Computed values

(0001)-oriented Hg3Li surface in P6_3/mmc by r2SCAN meta-GGA → γ_surf 0.42 J m⁻²
Ta3Sb in Pm-3n, (211) surface by r2SCAN meta-GGA → γ_surf 2.06 J m⁻²
(010)-oriented Nb2NiMg2O8 surface in C2/c by r2SCAN meta-GGA → γ_surf 1.17 J m⁻²
Ti6ON2 in Pnnm, (113) surface by r2SCAN meta-GGA → γ_surf 2.28 J m⁻²